DFT results

| crystal | space group | case | method | result |
|---|---|---|---|---|
| HfInRu2 | P4/mmm, #123 | - | PBEsol+DMFT | max. long-lived d moment (PM state) 0.085 μ_B; maximum short-time (τ = 0) d-shell moment 1.452 μ_B; mass enhancement m*/m 1.131 |
| NiPt4 | C2/m | - | PBEsol+DMFT | max. long-lived d moment (PM state) 0.447 μ_B; maximum short-time (τ = 0) d-shell moment 1.057 μ_B; mass enhancement m*/m 1.359 |
| LiPd3Pt2 | P4/mmm, #123 | - | PBEsol+DMFT | max. long-lived d moment (PM state) 0.121 μ_B; maximum short-time (τ = 0) d-shell moment 0.788 μ_B; mass enhancement m*/m 1.062 |
| NbTaZn | P4/nmm, #129 | - | PBEsol+DMFT | max. long-lived d moment (PM state) 0.048 μ_B; maximum short-time (τ = 0) d-shell moment 1.721 μ_B; mass enhancement m*/m 1.031 |
| AgCoSn4 | P4/mmm, #123 | - | PBEsol+DMFT | max. long-lived d moment (PM state) 0.185 μ_B; maximum short-time (τ = 0) d-shell moment 1.375 μ_B; mass enhancement m*/m 1.204 |
| Z-phase CrNTa | - | (001) in-plane biaxial strain of +0.75% | PBEsol+DMFT | max. long-lived d moment (PM state) 0.127 μ_B; maximum short-time (τ = 0) d-shell moment 1.881 μ_B; mass enhancement m*/m 1.196 |
| Ti2CO | P4/mmm | - | PBEsol+DMFT | max. long-lived d moment (PM state) 0.168 μ_B; maximum short-time (τ = 0) d-shell moment 1.511 μ_B; mass enhancement m*/m 1.231 |
| AgAl6Ti | P4/mmm, #123 | - | PBEsol+DMFT | max. long-lived d moment (PM state) 0.199 μ_B; maximum short-time (τ = 0) d-shell moment 1.679 μ_B; mass enhancement m*/m 1.074 |
| MnS (manganese monosulfide) | I-4m2, #119 | - | PBEsol+DMFT | max. long-lived d moment (PM state) 4.782 μ_B; maximum short-time (τ = 0) d-shell moment 4.804 μ_B |
| Nb2NiRu | P4/mmm, #123 | - | PBEsol+DMFT | max. long-lived d moment (PM state) 0.102 μ_B; maximum short-time (τ = 0) d-shell moment 1.733 μ_B; mass enhancement m*/m 1.208 |
| AgTi | P4/mmm, #123 | - | PBEsol+DMFT | max. long-lived d moment (PM state) 0.452 μ_B; maximum short-time (τ = 0) d-shell moment 1.738 μ_B; mass enhancement m*/m 1.401 |
| MoSe2 | P-6m2 | - | PBEsol+DMFT | max. long-lived d moment (PM state) 0.018 μ_B; maximum short-time (τ = 0) d-shell moment 1.756 μ_B |
| MoNi2P2 | P-3m1, #164 | - | PBEsol+DMFT | max. long-lived d moment (PM state) 0.204 μ_B; maximum short-time (τ = 0) d-shell moment 1.807 μ_B; mass enhancement m*/m 1.236 |
| Cr3Si-type Nb3Si | - | - | PBEsol+DMFT | max. long-lived d moment (PM state) 0.144 μ_B; maximum short-time (τ = 0) d-shell moment 1.727 μ_B; mass enhancement m*/m 1.113 |
| AlGaNi | Amm2, #38 | - | PBEsol+DMFT | max. long-lived d moment (PM state) 0.038 μ_B; maximum short-time (τ = 0) d-shell moment 0.960 μ_B; mass enhancement m*/m 1.104 |
| Br5ClNa2Ru | I4mm, #107 | - | PBEsol+DMFT | max. long-lived d moment (PM state) 1.715 μ_B; maximum short-time (τ = 0) d-shell moment 2.119 μ_B |
| HfNb3N4 | Pmm2 | - | PBEsol+DMFT | max. long-lived d moment (PM state) 0.135 μ_B; maximum short-time (τ = 0) d-shell moment 1.578 μ_B; mass enhancement m*/m 1.076 |
| C49-titanium disilicide | - | (100) in-plane biaxial strain of -1% | PBEsol+DMFT | max. long-lived d moment (PM state) 0.043 μ_B; maximum short-time (τ = 0) d-shell moment 1.634 μ_B; mass enhancement m*/m 1.095 |
| Ba2CoGa | R3m, #160 | -0.5% uniaxial strain parallel to [11-20] | PBEsol+DMFT | max. long-lived d moment (PM state) 0.367 μ_B; maximum short-time (τ = 0) d-shell moment 1.449 μ_B; mass enhancement m*/m 1.265 |
| C2Nb2V | R-3m, #166 | - | PBEsol+DMFT | max. long-lived d moment (PM state) 0.065 μ_B; maximum short-time (τ = 0) d-shell moment 1.751 μ_B; mass enhancement m*/m 1.120 |
| MgMnPt2 | Pmmm, #47 | 4.5 GPa | PBEsol+DMFT | max. long-lived d moment (PM state) 3.908 μ_B; maximum short-time (τ = 0) d-shell moment 4.004 μ_B |
| Co5Si | Amm2, #38 | - | PBEsol+DMFT | max. long-lived d moment (PM state) 0.574 μ_B; maximum short-time (τ = 0) d-shell moment 1.530 μ_B; mass enhancement m*/m 1.922 |
| CoNi3 | R-3m, #166 | - | PBEsol+DMFT | max. long-lived d moment (PM state) 0.986 μ_B; maximum short-time (τ = 0) d-shell moment 1.673 μ_B; mass enhancement m*/m 2.326 |
| MoPt3 | P63/mmc | - | PBEsol+DMFT | max. long-lived d moment (PM state) 0.228 μ_B; maximum short-time (τ = 0) d-shell moment 1.801 μ_B; mass enhancement m*/m 1.122 |
| HfS8Si2Ti | I-4m2, #119 | - | PBEsol+DMFT | max. long-lived d moment (PM state) 0.028 μ_B; maximum short-time (τ = 0) d-shell moment 1.473 μ_B |
| La2MnRu3 | R-3m, #166 | - | PBEsol+DMFT | max. long-lived d moment (PM state) 3.235 μ_B; maximum short-time (τ = 0) d-shell moment 3.477 μ_B |
| CN2NbTa2 | Imm2, #44 | - | PBEsol+DMFT | max. long-lived d moment (PM state) 0.052 μ_B; maximum short-time (τ = 0) d-shell moment 1.603 μ_B; mass enhancement m*/m 1.021 |
| CaLiNi2Zn2 | P-3m1, #164 | - | PBEsol+DMFT | max. long-lived d moment (PM state) 0.037 μ_B; maximum short-time (τ = 0) d-shell moment 0.846 μ_B; mass enhancement m*/m 1.130 |
| CaIrCoSi2 | I-4m2 | - | PBEsol+DMFT | max. long-lived d moment (PM state) 0.059 μ_B; maximum short-time (τ = 0) d-shell moment 1.355 μ_B; mass enhancement m*/m 1.122 |
| Co4GaAlSn2 | Pmmm | - | PBEsol+DMFT | max. long-lived d moment (PM state) 0.371 μ_B; maximum short-time (τ = 0) d-shell moment 1.377 μ_B; mass enhancement m*/m 1.718 |
| Cr10ReW | C2/m, #12 | - | PBEsol+DMFT | max. long-lived d moment (PM state) 0.250 μ_B; maximum short-time (τ = 0) d-shell moment 2.068 μ_B; mass enhancement m*/m 1.302 |
| Br2FeH4O2 | C2/m, #12 | - | PBEsol+DMFT | max. long-lived d moment (PM state) 3.849 μ_B; maximum short-time (τ = 0) d-shell moment 3.870 μ_B |